Task: estimate the TASK result for a V_O–N complex near the a-HfO2/1L-WS2 interface (in the amorphous HfO2, 1.1 Å away from interface 1) (remark: one site in one model; shallow levels aren't counted).
Answer: stable charge with the Fermi level at the VBM of monolayer WS2 1 e and stable charge with the Fermi level at the CBM of monolayer WS2 -1 e